Simulation summary

Crystal; Case; Method; Remark; Change in adsorbate binding energy from the clean surface (positive = weakened, negative = strengthened) [eV]
Mo(PhMe) adsorbed on Mo(110) precovered with 9.1 O per nm²; 1.75 nm² cell; rev-vdW-DF2; "this method missed its lab check on clean surfaces; an adsorbate's ring lies on the surface, and has nearly left its metal; the clean surface was searched harder than the layer; the clean surface's cell may differ in width; it binds differently on the clean surface"; 0.65